Calculated properties

DFT-PBEsol gives Cr3Si-type Mo3Si (remark: without LO-TO splitting) a highest zone-center phonon frequency of 339 cm-1.